* Ta₂C (space group P3̄m1), Cd in solid solution, rich limits set by the pure elements or spontaneous vacancies, ignoring other compounds: optB86b-vdW on r2SCAN geometries (remark: the same calculation in r2SCAN missed its lab check) Q (V_Ta mechanism, equilibrium, Ta-rich, from the most stable site) 8.19 eV, C-rich equilibrium activation enthalpy of diffusion via V_Ta, with its most stable site as the zero of energy 7.20 eV
* TaSi₂ (space group P6₂22), Cr in solid solution, rich limits set by the pure elements or spontaneous vacancies, ignoring other compounds: r²SCAN (remark: this method missed its lab check; this route is in doubt) Q (V_Ta mechanism, equilibrium, Ta-rich, from the most stable site) 9.32 eV, Si-rich equilibrium activation enthalpy of diffusion via V_Ta, with its most stable site as the zero of energy 7.47 eV
* Ta2N (space group P-31m), dissolved Hf, rich limits set by the pure elements or spontaneous vacancies, ignoring other compounds: r²SCAN (remark: this method missed its lab check) Q (V_Ta mechanism, equilibrium, Ta-rich, from the most stable site) 6.24 eV, N-rich equilibrium activation enthalpy of diffusion via V_Ta, with its most stable site as the zero of energy 4.69 eV